Calculated properties

Task: estimate the r²SCAN result for a Si dopant on an Al site in YAlPAs in Pmm2 (dopant: Si, 25%).
Answer: unit-cell edge length a 4.056 Å, cell length b 4.120 Å, c-axis length 6.303 Å, ⟨d⟩ from the doped site to its 4 NNs 2.375 Å and volumetric strain based on volume per atom -1.527 %

Task: estimate the r²SCAN result for TaNb₅Sb₆ in Cm.
Answer: unit-cell edge length a 12.81 Å, cell length b 3.718 Å, c-axis length 11.19 Å and conventional-cell β 107.0 °